Computed values

With PET-MAD-S 1.6 (machine-learned potential), we obtain for MgCdSSe in P4/mmm a lowest optical phonon at the zone centre (negative if imaginary) of 71.47 cm⁻¹. Calculations on BaCu₃O₄ in Cmmm, #65 (+3% biaxial strain in the (010) plane, other dimensions held) with DFT (PBEsol) yield a lowest optical phonon at the zone centre (negative if imaginary) of 85.53 cm⁻¹. With PET-MAD-S 1.6 (machine-learned potential), we obtain for FrRbAg₂Te₂ in P3̄m1, #164 a lowest optical phonon at the zone centre (negative if imaginary) of 32.10 cm⁻¹. With DFT (PBEsol), we obtain for ω-Zr a lowest optical phonon at the zone centre (negative if imaginary) of 67.69 cm⁻¹, a resistivity from phonons at 300 K (in the basal plane) of 40.93 μΩ cm, an electron-phonon coupling constant λ of 0.623 and an electrons' mean free path at 300 K of 3.443 nm. In experiments on Zr (P63/mmc), the resistivity is 42.9 μΩ cm (298 K). In experiments on Zr (hcp, P63/mmc), the electron–phonon coupling constant is 0.41 (by McMillan's formula, Coulomb pseudopotential taken as 0.13). Calculations on Au₂AgCoIn₂ in P4̄m2, #115 with PET-OMat-S (machine-learned potential) (remark: not the ground state) yield a lowest optical phonon at the zone centre (negative if imaginary) of 47.11 cm⁻¹. Calculations on W₃VCN in Imm2, #44 (+3% biaxial strain in the (010) plane, other dimensions held) with r2SCAN meta-GGA yield a lowest optical phonon at the zone centre (negative if imaginary) of 80.65 cm⁻¹. With SevenNet-l3i5 (machine-learned potential), we obtain for Pb4ZnCuO6 in C2/m (remark: doubtful: it relaxed to a cell whose proportions differ from the given one's by over 8%) a lowest optical phonon at the zone centre (negative if imaginary) of -179.3 cm⁻¹. Calculations on ordered Al₀.₈Ga₀.₂As in Imm2, #44 with DFT (PBEsol) yield a lowest optical phonon at the zone centre (negative if imaginary) of 66.72 cm⁻¹, a mean electronic relative permittivity of 10.20 and a long-wavelength refractive index (mean over directions) of 3.193. With HSE06 hybrid DFT, we obtain for Ba₃OS₂ in P3̄m1, #164 (+2.4% uniaxial strain along [1-100], other dimensions held) a lowest optical phonon at the zone centre (negative if imaginary) of -38.95 cm⁻¹. Calculations on TaRh₂ in Cmmm, #65 (+1.6% biaxial strain in the (001) plane) with r2SCAN meta-GGA yield a lowest optical phonon at the zone centre (negative if imaginary) of 84.84 cm⁻¹. With DFT (PBEsol), we obtain for Sr₂GaBiO₆ in C2/m, #12 a lowest optical phonon at the zone centre (negative if imaginary) of 79.39 cm⁻¹. With DFT (PBEsol), we obtain for ReB₂ in R3̄m, #166 (+0.8% biaxial strain in the (10-10) plane) a lowest optical phonon at the zone centre (negative if imaginary) of 84.53 cm⁻¹. Calculations on H2SeCl in P1 with HSE06+D3(BJ) yield a lowest optical phonon at the zone centre (negative if imaginary) of 32.12 cm⁻¹. With r2SCAN meta-GGA, we obtain for ZrAgGe₂ in P4/nmm, #129 a lowest optical phonon at the zone centre (negative if imaginary) of 75.40 cm⁻¹. With PET-OMat-S (machine-learned potential), we obtain for Pt₂AgIn in P4/mmm, #123 a lowest optical phonon at the zone centre (negative if imaginary) of 82.43 cm⁻¹. With PET-MAD-S 1.6 (machine-learned potential), we obtain for ordered Mo₀.₅W₀.₅Au₄ in Cmmm, #65 a lowest optical phonon at the zone centre (negative if imaginary) of -36.95 cm⁻¹. Calculations on Ta₂MoN₃ in R32, #155 (+2% uniaxial strain along [0001]) with r2SCAN meta-GGA yield a lowest optical phonon at the zone centre (negative if imaginary) of 190.6 cm⁻¹. With r2SCAN meta-GGA, we obtain for ordered AlAs₀.₆Sb₀.₄ in R3m, #160 (on the lattice of Ga5As3Sb2) a lowest optical phonon at the zone centre (negative if imaginary) of 43.43 cm⁻¹. With HSE06 hybrid DFT, we obtain for AlGaP₂O₈ in C2, #5 a lowest optical phonon at the zone centre (negative if imaginary) of 41.88 cm⁻¹. Calculations on Cs₂InGaH₄ in Amm2, #38 with PET-OMAD-S+D3(BJ) (machine-learned potential) yield a lowest optical phonon at the zone centre (negative if imaginary) of 55.09 cm⁻¹. With DFT (PBEsol), we obtain for Ga₅Al₂As₄Sb₃ in R3m, #160 (-1% biaxial strain in the (10-10) plane) a lowest optical phonon at the zone centre (negative if imaginary) of 29.20 cm⁻¹. With r2SCAN meta-GGA, we obtain for InAl₄P₃As₂ in Imm2, #44 a lowest optical phonon at the zone centre (negative if imaginary) of 70.14 cm⁻¹. With DFT (PBEsol), we obtain for Ca₂InGaP₂ in P4mm, #99 (at 3 GPa) a lowest optical phonon at the zone centre (negative if imaginary) of 63.17 cm⁻¹. With PET-MAD-S 1.6 (machine-learned potential), we obtain for K₂NaLiTeSe in I2₁2₁2₁, #24 a lowest optical phonon at the zone centre (negative if imaginary) of 56.51 cm⁻¹. With DFT (PBEsol), we obtain for ordered Si₀.₃₇₅Ge₀.₆₂₅ in Pmm2, #25 a lowest optical phonon at the zone centre (negative if imaginary) of 75.23 cm⁻¹. With r2SCAN meta-GGA, we obtain for GaRhF₆ in R3̄, #148 (on the lattice of InRhF6) a lowest optical phonon at the zone centre (negative if imaginary) of 116.7 cm⁻¹, a mean electronic relative permittivity of 2.889 and a long-wavelength refractive index (mean over directions) of 1.700. With DFT (PBEsol), we obtain for MnSi₄ in Im3̄m, #229 (on the lattice of MnGe4) a lowest optical phonon at the zone centre (negative if imaginary) of -132.6 cm⁻¹. With PET-OMat-S+D3(BJ) (machine-learned potential), we obtain for ordered Cd₀.₂₅Zn₀.₇₅O in Pmm2, #25 a lowest optical phonon at the zone centre (negative if imaginary) of 68.18 cm⁻¹, a mean lattice thermal conductivity at 300 K of 15.87 W/(m K) and a mean lattice thermal conductivity at 300 K with a single isotope of each element of 16.90 W/(m K). With DFT (PBEsol), we obtain for CsMgAuSe2 in Cmme a lowest optical phonon at the zone centre (negative if imaginary) of 29.11 cm⁻¹, a mean electronic relative permittivity of 5.439 and a long-wavelength refractive index (mean over directions) of 2.332. Calculations on BaSrZr₂O₆ in Imm2, #44 with HISS yield a lowest optical phonon at the zone centre (negative if imaginary) of 10.56 cm⁻¹. Calculations on Ca3N2 in P-3m1 (+2.4% biaxial strain in the (10-10) plane, other dimensions held) with r2SCAN meta-GGA yield a lowest optical phonon at the zone centre (negative if imaginary) of 105.6 cm⁻¹. Calculations on CdHgZn₂Te₄ in Cm, #8 (+1% uniaxial strain along [100]) with DFT (PBEsol) yield a lowest optical phonon at the zone centre (negative if imaginary) of 25.22 cm⁻¹.